Calculated properties

TiSiC2 (P-4m2), neutral Li interstitial, 32-atom cell, from the pure elements by MACE-MPA-0+D3(BJ) (machine-learned potential) → formation enthalpy -0.88 eV
Al3Ga4ScN8 (Cm, #8), neutral missing Al atom (site 1 of 3), cell size N_atoms = 32 by GGA-PBEsol (remark: doubtful: the cell, or its vacuum, may be too small for this result) → net spin magnetization integrated over the cell 1 μ_B, maximum local spin moment 0.265 μ_B
Co6FeMn5 (Cmmm, #65) by HSE06 hybrid DFT → calculated band gap 0.00 eV
MnBaP(100) surface (P4/nmm, #129), 3.8 Å slab by HSE06 hybrid DFT → DOS near E_F (about ±0.2 eV) 0.361 states/eV per atom, maximum local spin moment 3.366 μ_B
AlFe2Mn (I4/mmm, #139), substitutional Ga on the Al site, 1 out of 8 by GGA-PBEsol → substitutional energy 0.36 eV
Fe3LaGe2 (P63/mmc, #194) by HSE12 → DOS near E_F (about ±0.4 eV) 0.355 states/eV per atom, spin polarization P close to the Fermi level -15.75 %, maximum local spin moment 3.110 μ_B
ReZrS4, neutral missing S atom (site 2 of 3) in a sheet, pure-element reservoirs, 36-atom supercell by GGA-PBEsol → formation enthalpy 2.87 eV
BaNCOI(001) surface (Pnma, #62), 11.8 Å slab by TM → ionisation energy 5.79 eV
Cd4MgZn3O8 (P1) by r2SCAN meta-GGA → orientationally averaged effective hole mass (harmonic average) 0.414 m_0, alloy formation enthalpy from the Cm parent compounds CdZnO2 and CdMgO2 -0.836 meV atom⁻¹
AgPd6Sb (P4/mmm, #123), neutral O in an interstitial position, pure-element reservoirs, 32-atom supercell by BEEF-vdW (remark: doubtful: it includes the strain energy of another functional's geometry) → formation enthalpy 1.26 eV
PtPd3Y6La4 (P1, #1) by PET-OMat-S (machine-learned potential) → formation energy -0.58 eV atom⁻¹
V6SiC3 (P21/m, #11), neutral antisite vanadium on the Si sublattice, cell size N_atoms = 40 by OFR2 → DOS near E_F (about ±0.4 eV) 0.631 states/eV per atom
Mo2W3Nb(110) surface (Imma, #74), 8.1 Å slab by HSE06 hybrid DFT → DOS near E_F (about ±0.2 eV) 0.561 states/eV per atom
SnGe3 (Cm, #8), substitutional B on the Ge site (site 10 of 12), 1 out of 36 by r2SCAN meta-GGA → substitutional energy 1.41 eV
Pt3Zr2Si4(110) surface (Cmce, #64), 7.6 Å slab by r2SCAN meta-GGA → DOS near E_F (about ±0.2 eV) 0.364 states/eV per atom
ZnAuMg2Ba (I4mm, #107) by r2SCAN meta-GGA → DOS near E_F (about ±0.2 eV) 0.669 states/eV per atom